DFT results

- oxygen vacancy (V_O) in the vicinity of the Al<sub>2</sub>O<sub>3</sub>/Al<sub>0.25</sub>Ga<sub>0.75</sub>N(0001) interface, 2.9 Å into the amorphous Al2O3 from interface 2, the N face, (000-1), of Al0.25Ga0.75N against Al2O3, at a site bonded to 3 Al: TASK (remark: one site in one model; includes a wider rearrangement of the stack; a lower structure may be missing; the same calculation in HSE06 missed its lab check) ε(+2/0) − E<sub>VBM</sub>, Al<sub>0.25</sub>Ga<sub>0.75</sub>N 1.61 eV
- N vacancy near the Si<sub>3</sub>N<sub>4</sub>/polar-Al<sub>0.25</sub>Ga<sub>0.75</sub>N interfaces, 2.3 Å into the amorphous Si3N4 from interface 2, the N face, (000-1), of Al0.25Ga0.75N against Si3N4, at a site bonded to 3 Si: r²SCAN (remark: one site in one model; one charge is only metastable; the defect moves or rebonds away from this site; not converged with the cell's size; the same calculation in HSE06 missed its lab check) ε(-1/-2) − E<sub>VBM</sub>, Al<sub>0.25</sub>Ga<sub>0.75</sub>N 4.79 eV, ε(-1/-3) − E<sub>VBM</sub>, Al<sub>0.25</sub>Ga<sub>0.75</sub>N 4.17 eV
- a Ga dangling bond (backed by three N) with added H near the interface of SiO2 on the polar faces of Al0.25Ga0.75N, 0.5 Å into the Al0.25Ga0.75N from interface 1, the metal face, (0001), of Al0.25Ga0.75N against SiO2: HISS (remark: one site in one model; a lower structure may be missing; the passivant doesn't stay bonded at the defect; the defect moves or rebonds away from this site; the same calculation in HSE06 missed its lab check) ε(+2/0) − E<sub>VBM</sub>, Al<sub>0.25</sub>Ga<sub>0.75</sub>N 2.38 eV